According to HSE, CsCN5O2 [Cc] has an average distance from Cs to its 8 nearest neighbors of 3.300 Å.